| Crystal | System | Functional | Remark | Barrier change versus r2SCAN for 10 Å migration from the most stable site [eV] |
|---|---|---|---|---|
| one additional K atom in an amorphous SiO2 network carrying one OH group per six Si atoms | charge q = +1, average of all cells | RPA on r2SCAN's orbitals | not checked against measurements; the glass is a bond-switching model; from 1 of 3 cells | 0.01 |
| Na atom inserted into amorphous MgSiO3 | charge q = +1, average of all cells | RPA on r2SCAN's orbitals | not checked against measurements; a learned potential made the glass; from 1 of 2 cells | -0.04 |
| K atom inserted into amorphous InGaZnO4 | charge q = +1, average of all cells | RPA on r2SCAN's orbitals | not checked against measurements; a learned potential made the glass; a lower path may be missing; from 1 of 3 cells | 0.15 |
| an extra Li atom in amorphous Ta3N5 | charge +1, mean over cells | RPA on r2SCAN's orbitals | not checked against measurements; a learned potential made the glass; a lower path may be missing; from 1 of 2 cells | -0.06 |
| added Na atom in borophosphosilicate glass, 3 B + 2 P per 14 Si | charge q = +1, average of all cells | RPA on r2SCAN's orbitals | not checked against measurements; the glass is a bond-switching model; from 1 of 2 cells | 0.02 |
| interstitial K solute atom in hydrogen-containing amorphous silicon nitride (SiN:H, 20% H) | charge q = +1, average of all cells | RPA on r2SCAN's orbitals | not checked against measurements; the glass is a bond-switching model; the guest binds to a flaw of the glass in some cells; from 1 of 4 cells | -0.08 |
| Na interstitial in hydrogenated amorphous silicon carbonitride (a-SiCN:H, 39 at.% H) | charge q = +1, average of all cells | RPA on r2SCAN's orbitals | not checked against measurements; the glass is a bond-switching model; from 1 of 4 cells | 0.00 |
| extra K atom in organosilicate glass (SiCOH) with one methyl group to each Si | charge q = +1, average of all cells | RPA on r2SCAN's orbitals | not checked against measurements; the glass is a bond-switching model; from 1 of 3 cells | 0.01 |
| sp²-bonded a-BN with one extra Al atom | charge q = +1, average of all cells | RPA on r2SCAN's orbitals | not checked against measurements; the glass is a bond-switching model; an electronic state is unsure; may be too low, as a lower state was found; a lower path may be missing; from 1 of 3 cells | 0.27 |
| Cu atom inserted into amorphous Sc2O3 | charge q = +1, average of all cells | RPA on r2SCAN's orbitals | not checked against measurements; a learned potential made the glass; from 1 of 2 cells | 0.11 |
| K atom inserted into amorphous Si4O5N2 | charge q = +1, average of all cells | RPA on r2SCAN's orbitals | not checked against measurements; a learned potential made the glass; from 1 of 2 cells | -0.02 |
| Na atom inserted into amorphous MgAl2O4 | charge q = +1, average of all cells | RPA on r2SCAN's orbitals | not checked against measurements; a learned potential made the glass; from 1 of 2 cells | -0.07 |
| extra Cu atom in fluorosilicate glass (SiOF) with 7% F | charge q = +1, average of all cells | RPA on r2SCAN's orbitals | not checked against measurements; the glass is a bond-switching model; from 1 of 3 cells | -0.01 |
| Li atom inserted into amorphous Na2Si2O5 | charge q = +1, average of all cells | RPA on r2SCAN's orbitals | not checked against measurements; a learned potential made the glass; from 1 of 2 cells | -0.04 |